| formula | symmetry | system | method | remark | result |
|---|---|---|---|---|---|
| (010) Y6AuSe5 surface | No. 12 | film thickness 12.1 Å | vdW-DF-C09 | doubtful: it includes the strain energy of another functional's geometry | surface energy 1.21 J/m² |
| MoRh2 | No. 62 | - | r²SCAN | - | lattice constant a 4.752 Å; lattice constant b 4.339 Å; lattice constant c 8.263 Å |
| (10-10) IrCo surface | No. 164 | film thickness 6.9 Å | HISS | doubtful: it includes the strain energy of another functional's geometry | surface energy 2.32 J/m² |
| (110) ordered In0.5Ga0.5Bi surface | No. 122 | film thickness 6.9 Å | LDA | - | ionization potential 4.37 eV |
| Ti4AlN3 | P63/mmc | - | r2SCAN+rVV10 | - | formation energy -1.71 eV per atom |
| SrMg4AgZn2 | R-3m | - | PET-MAD-S 1.6 (machine-learned potential) | - | elastic constant C44 17.25 GPa; Poisson's ratio (Hill average) 0.294 |
| CuInW2O8 | P2 | neutral W interstitial, 24-atom cell | HSE | doubtful: differences from other cells or methods may come from unequal k-meshes, smearings or other settings | largest spin moment on one atom 1.002 μB |
| Ca3Al2O6 (tricalcium aluminate) | No. 139 | (101) slab, film thickness 10.8 Å | vdW-DF3-opt1 | doubtful: it includes the strain energy of another functional's geometry | surface energy 1.13 J/m² |